Simulation summary

At the DFT (PBEsol) level, Ni₂Pd₄Cu₃Sn₃ (space group #156) (pressurized to 4 GPa) shows a density of states within about 0.4 eV of the Fermi energy of 0.466 states/eV per atom.

According to hybrid DFT (HSE06), TaNbVWTe₈ (space group #8) (+4.5% equibiaxial strain in (100), other strain components zero) has a density of states within about 0.4 eV of the Fermi energy of 0.259 states/eV per atom, a degree of spin polarisation around EF of 2.86 % and a highest spin magnetic moment among all atomic sites of 2.071 μB.

At the hybrid DFT (HSE06) level, La₂Co₄SiGeN₂ (space group #38) (AFM, alternating (010) planes) shows a density of states within about 0.4 eV of the Fermi energy of 0.287 states/eV per atom and a highest spin magnetic moment among all atomic sites of 1.700 μB.

At the r2SCAN+D3(BJ) level, C₆H₈N₈S₈ (space group #12) (pressurized to 3 GPa) shows a density of states within about 0.4 eV of the Fermi energy of 0.121 states/eV per atom.

According to rev-vdW-DF2, Hf₂Zr₃Se₄Te₆ (space group #8) (under uniaxial strain of -1.5% in the [100] direction) has a density of states within about 0.4 eV of the Fermi energy of 0.286 states/eV per atom, a strain energy of 1.134 meV/atom and a uniaxial stress (tension positive) of -0.861 GPa.

At the vdW-DF level, In₆NSb₅ (space group #25) shows a density of states within about 0.4 eV of the Fermi energy of 0.154 states/eV per atom.

At the DFT (PBEsol) level, Ni12InSi3 (space group P4/mmm) shows a density of states within about 0.4 eV of the Fermi energy of 0.824 states/eV per atom, a Hill shear modulus of 100.6 GPa, a Hill Young's modulus EH of 262.1 GPa, an elastic stiffness c11 of 312.9 GPa, an elastic stiffness c12 of 176.0 GPa and an elastic stiffness c13 of 174.9 GPa.

According to SCAN+rVV10, Mn₂IrCo₂AuAl₂ (space group #74) has a density of states within about 0.4 eV of the Fermi energy of 0.327 states/eV per atom, a degree of spin polarisation around EF of 47.35 % and a highest spin magnetic moment among all atomic sites of 3.578 μB.

According to rev-vdW-DF2, Cu₄AlInS₆ (space group #8) (uniaxial [001] strain of +2%, laterally clamped) has a density of states within about 0.4 eV of the Fermi energy of 0.542 states/eV per atom.

According to DFT (PBEsol), TiAg₆Al₆ (space group #71) has a density of states within about 0.4 eV of the Fermi energy of 0.370 states/eV per atom.

At the BEEF-vdW level, Hf2TiCrN4 (space group Imma) shows a density of states within about 0.4 eV of the Fermi energy of 0.460 states/eV per atom, a degree of spin polarisation around EF of -3.13 % and a highest spin magnetic moment among all atomic sites of 1.854 μB.

At the SG4 level, La₈Al₂Sb₂SeS₃ (space group #12) shows a density of states within about 0.4 eV of the Fermi energy of 0.598 states/eV per atom.

According to rev-vdW-DF2, Sb₃AsBi₁₂ (space group #160) (remark: doubtful) has a density of states within about 0.4 eV of the Fermi energy of 0.231 states/eV per atom.

At the DFT (PBEsol) level, Cu₂PtNiAl₄ (space group #74) shows a density of states within about 0.4 eV of the Fermi energy of 0.248 states/eV per atom, an ω_max(Γ) of the simulation cell of 400.1 cm^-1 and an energy difference ΔE with respect to the P4/mmm ordered configuration of -4.825 meV/atom.

At the DFT (LDA) level, Sn₃Ge₂Si₇ (space group #8) (under uniaxial strain of +2.4% in the [001] direction) shows a density of states within about 0.4 eV of the Fermi energy of 0.137 states/eV per atom.

According to hybrid DFT (HSE06), BaAg₂ (space group #65) has a density of states within about 0.4 eV of the Fermi energy of 0.357 states/eV per atom.